Calculated properties

With r²SCAN+rVV10 with HSE06 band edges, we obtain for a NaCl(100)/MgGeP2(110) junction a valence offset (film less substrate) of -2.98 eV and a conduction offset (film less substrate) of 1.62 eV.
With r2SCAN, we obtain for ScFe2SiC (space group Cmcm) a volume of 12.4 Å³/atom.
Calculations on amorphous Al0.8Si0.2O0.97N0.42 on 4H-SiC with r²SCAN with hybrid band edges (remark: a learned potential made the glass; this method failed a lab check: barrier for electrons) yield an electron barrier of 1.25 eV.
Calculations on a NiWO4(010)/ZnWO4(010) junction with r²SCAN+rVV10 with HSE06 band edges yield a valence offset (film less substrate) of 0.818 eV and a conduction offset (film less substrate) of 0.357 eV.
Calculations on a hexagonal GaN(10-10)/SnO2(110) junction with r²SCAN+rVV10 with HSE06 band edges yield a valence offset (film less substrate) of 1.62 eV and a conduction offset (film less substrate) of 1.97 eV.
With r²SCAN+rVV10, we obtain for P-4m2 Ga2AsP(100) [zincblende (110)] on C2/c Ba2ZnO3(001) a work of separation of 0.928 J/m², a shortest distance across of 1.65 Å and an interface dipole of 2.62 eV.
Calculations on CuGaSe2(103) on Cu2CdGeSe4(103) with r²SCAN+rVV10 yield a work of separation of 1.27 J/m², a shortest distance across of 2.38 Å and an interface dipole of 0.542 eV.
With r2SCAN, we obtain for ZrTiW8 (space group P4/m) a density of 16.36 g/cm³, an energy above competing phases of 101 meV/atom, a cohesive energy of 7.40 eV/atom and a states at Fermi level of 0.49 per eV per atom.
With r2SCAN, we obtain for amorphous SiO2/HfO2 with an oxide layer of 75% Dy and 25% Ge (remark: a learned potential made the glass) a threshold shift of -0.312 V, an added thickness of 2.56 Å and an energy per cation from its crystalline oxide of -0.002 eV.
With HSE06+SOC, we obtain for the Ge–Ge0.25Si0.75 heterointerface, pseudomorphic on Si0.25Ge0.75(001) an electron barrier from the first layer into the second of -0.531 eV, a hole barrier from the first layer into the second of 0.531 eV, a calculated first layer's gap of 0.704 eV and a calculated second layer's gap of 0.704 eV.
With r²SCAN+rVV10 with HSE06 band edges, we obtain for Cd(0001) deposited on MgO(100) (remark: this method failed a lab check: a barrier's change between two metals on one substrate) an electron barrier of 3.51 eV and a hole barrier of 3.18 eV.
Calculations on In0.75Ga0.25As/In0.3125Al0.6875As0.625Sb0.375 on In0.25Al0.75As(001) with HSE06+SOC yield an electron barrier from the first layer into the second of 0.963 eV, a hole barrier from the first layer into the second of -0.114 eV, a calculated first layer's gap of 0.468 eV and a calculated second layer's gap of 1.32 eV.